Fe₃Ge [No. 225], platinum-on-iron substitution (next to 8 Fe), with 8.33% platinum by PBEsol+DMFT → largest local d moment surviving at long times in the paramagnet 2.357 Bohr magnetons, maximum instantaneous local moment of a d shell 2.614 Bohr magnetons
Al₄Co₅Fe, (110) slab, ~8 Å thick, outermost Al replaced by Sn by r²SCAN → magnetic moment per atom 0.58 μB/atom
SnPb₂SSe₂(100) surface [No. 44], film thickness 8.5 Å by LDA → IP 4.69 eV
K2Ag2TiSe4 [C222], neutral Ti-on-Ag antisite (site 2 of 2), 36-atom cell, from the pure elements by r²SCAN → ΔE_f -0.86 eV
CdMg₂N₂(110) surface [No. 139], film thickness 4.4 Å by r2SCAN+rVV10 → IP 4.35 eV
VSnS4 [Imma], (110) surface, 7.4 Å film by MACE-MPA-0 (machine-learned potential) → surface energy γ 0.21 J m⁻²
Hf5NbIn2 [I4/mmm] by PET-OMAD-S (machine-learned potential) → elastic stiffness constant C44 62.49 GPa, ν_VRH 0.336
Sn₂Ge₆Se₇Te [No. 6], neutral missing selenium atom (site 4 of 7), 32-atom simulation cell, with respect to the elemental phases by PET-OMat-S (machine-learned potential) (remark: doubtful: it includes the strain energy of another functional's geometry) → ΔE_f 2.10 eV
Ca4Bi2O [I4/mmm], N substituting for O, 1 in 5 by r²SCAN → length of lattice vector a 4.753 angstrom, unit-cell parameter c 16.45 angstrom, average nearest-neighbor distance at the 4-coordinate dopant site 2.365 angstrom, relative change in volume per atom 0.343 %
Cr₄GeC₂P [No. 187], arsenic-on-phosphorus substitution, 1 of 4 replaced by r²SCAN → length of lattice vector a 3.000 angstrom, unit-cell parameter c 11.54 angstrom, average nearest-neighbor distance at the 6-coordinate dopant site 2.488 angstrom, relative change in volume per atom -0.438 %
Ga₆As₃P₂Sb [No. 8] by PBE0 (remark: doubtful: it includes the strain energy of another functional's geometry) → alloy formation enthalpy from the Cm parent compounds Ga₆P₅Sb and Ga₆As₅Sb 16.39 meV per atom
Zn₂Cu₂Ca(100) surface [No. 139], film thickness 4.1 Å by BLYP → work function φ 2.56 eV
CoInSb [No. 216] by PBEsol+DMFT → largest local d moment surviving at long times in the paramagnet 0.185 Bohr magnetons, maximum instantaneous local moment of a d shell 1.347 Bohr magnetons
AlGa₂In₂N₅(100) surface [No. 5], film thickness 14.8 Å by r²SCAN (remark: doubtful: the gap is so narrow that the bands may be crossed or inverted) → calculated energy gap 0.10 eV
TaSbO₅ [No. 26] by PBEsol → bulk modulus K 176 GPa
Al₃CuAu₂Hf₃(101̄0) surface [No. 189], film thickness 5.8 Å by r²SCAN → calculated energy gap 0.00 eV
Zr5Al3N [P63/mcm], C substituting for N, 1 in 4 by HSE06 → density of states within about 0.4 eV of the Fermi energy 0.512 states/eV per atom
Ru₃Nb [No. 194] by r²SCAN → volume 14.5 Å^3/atom
Co₄Si₅ [No. 11] by r²SCAN → density of states within about 0.4 eV of the Fermi energy 0.315 states/eV per atom
AlAu₂Pd₃(010) surface [No. 65], film thickness 12.4 Å by r²SCAN → density of states within about 0.2 eV of the Fermi energy 0.266 states/eV per atom
ordered Sn₁.₅Ge₂.₅C [No. 44], antimony-on-germanium substitution (next to 2 Ge and 2 Sn), 1 of 25 replaced by LDA → density of states within about 0.4 eV of the Fermi energy 0.204 states/eV per atom
Ga₃Pd₄Y₂Ge [No. 115] by HSE06 → density of states within about 0.4 eV of the Fermi energy 0.390 states/eV per atom
Ir₃W, (100) slab, film thickness ca. 9 Å, {0001} surface in the underlying hexagonal setting by PBEsol → work function φ 5.41 eV
In₂ZnGeO₆ [No. 146], magnesium-on-indium substitution (site 1 of 2), 1 of 8 replaced by HSE06 (remark: doubtful: the run may have ended in a false, metastable or unconverged electronic or spin state) → calculated max. energy gap near E_F 3.232 eV, calculated energy gap between occupied and unoccupied states 0.000 eV, maximum atom-resolved spin moment 0.107 Bohr magnetons